Computed values

GGA-PBE run on BaFe9P5 in P63/mmc finished: computed gap between filled and empty bands at the mesh's k-points, which can be wider than the band gap (0 if under 0.1 eV) = 0.00 eV
GGA-PBEsol run on CsCu2Br3 in Cmcm finished: hole mass (harmonic mean over directions) = 1.603 m_e
GGA-PBEsol run on Si4GeSn3 in R3m finished: volume = 25.3 Å³/atom
PBE+D3(BJ) run on In2SeS in Pm, uniaxial [100] strain of -2% finished: lattice constant a = 6.710 Å, lattice constant b = 3.987 Å, lattice constant c = 8.575 Å, density = 5.138 g/cm³, mean distance to the nearest neighbour = 2.561 Å, shortest distance from Se to its first shell of neighbours = 2.641 Å
GGA-PBE run on BaNaAgSnSe4 in C2 finished: lattice constant a = 10.63 Å, lattice constant b = 8.458 Å, lattice constant c = 7.518 Å, density = 4.874 g/cm³, mean distance to the nearest neighbour = 2.738 Å, β of the conventional cell = 134.9 °
GGA-PBEsol run on Pb2ZrTiO6 in I4/m (remark: doubtful) finished: electron effective mass = 0.79 m_e
GGA-PBE run on TiSi in Cmmm (remark: without LO-TO splitting) finished: highest zone-center phonon = 352 cm-1
revPBE run on HfO2 in Pbca finished: computed band gap = 4.04 eV [experiment: HfO2 (monoclinic, P21/c): band gap = 6.0 eV (approximate)]